DFT results

Crystal, System, Functional, Donor energy level below the bottom of the conduction band [eV], Depth of the deepest CTL from the closest band edge [eV], EA − EV [eV], Formation energy of H_i⁺ at the VBM relative to H2 gas [eV]
monoclinic CaGa2O4, hydrogen interstitial, "r2SCAN, against HSE06's band edges", 0.89, 0.89, 3.99, -2.24